Within r²SCAN+rVV10, a pristine Al-O bond near the interface of amorphous Al2O3 on one-layer MoS2 (2.1 Å into the amorphous Al2O3 from interface 1, total charge 0, reaction: among the atoms of Al-O + HF, a step that breaks Al-O, Al-O, Al-O and O-H and forms Al-O, Al-O and O-H) (remark: one path at one site in one model; a more direct path may be much lower; may include a change elsewhere in the stack; not checked against measurements) is found to have a transition-state energy relative to the isolated neutral site and gas-phase HF of 0.39 eV.